HSE06 ΔSCF on r²SCAN+rVV10 geometries run on OH-terminated m-HfO2(-111) (terminal OH: 2.3 nm⁻², bridging OH: 2.3 nm⁻²), N atom (in C8H20N2OTa; bonded to 2 C and Ta) of the adsorbed product of the step O-Ta(NtBu)(NEt2)2* + H2O → O-Ta(NtBu)(NEt2)(OH)* + HNEt2 (earlier: Ta(NtBu)(NEt2)3 binds at O-H and loses NEt2 as HNEt2), coverage 0.76 × 10¹⁴ cm⁻² (remark: not checked against measurements; the product may have lower forms) finished: core-level N 1s binding-energy shift (relative to N bonded to 2 C and Ta in gaseous Ta(NtBu)(NEt2)3) = 0.40 eV
HSE06 ΔSCF run on coherently strained Al0.25Ga0.75N on GaN(0001), N atom (bonded to 4 Ga at 1.88 to 1.98 Å; 3.2 Å from the defect's centre; 1.6 Å into the GaN from the interface at the Ga face (0001) of GaN) at an N vacancy with added F (charge +2; 1.6 Å into the GaN from the interface at the Ga face (0001) of GaN) in a stack (remark: atoms' shifts narrowly missed their lab check; one small model of the interface; the alloy is an ordered stand-in) finished: core-level N 1s binding-energy shift (relative to the mean line inside the GaN without the defect) = 0.98 eV
r²SCAN ΔSCF on r²SCAN+rVV10 geometries run on bare monoclinic ZrO2(-111), N atom (bonded to 3 H, and to Zr of the surface; donating an H bond to O) of intact adsorbed NH3, coverage 0.75 per nm² (remark: not checked against measurements) finished: core-level N 1s binding-energy shift (relative to N bonded to 3 H in gaseous NH3) = -0.04 eV, initial-state part of the N 1s shift (relative to N bonded to 3 H in gaseous NH3) = 1.86 eV, final-state (screening) part of the N 1s shift (relative to N bonded to 3 H in gaseous NH3) = -1.90 eV
HSE06 ΔSCF on r²SCAN+rVV10 geometries run on dried amorphous SiO2, with strained, exposed Si and 1.4 free OH per nm², N atom (in C2H6N; bonded to 2 C, and to Si of the surface) of reacted ZrCp(NMe2)3 (split into C9H17N2Zr (on O) and C2H6N (on Si)), coverage 0.69 per nm² (remark: not checked against measurements; one small patch, and a learned potential made the glass; the surface is metastable, as it has a lower form; other products may be lower) finished: core-level N 1s binding-energy shift (relative to N bonded to 2 C and Zr in gaseous ZrCp(NMe2)3, a mean over 3 such atoms) = 1.41 eV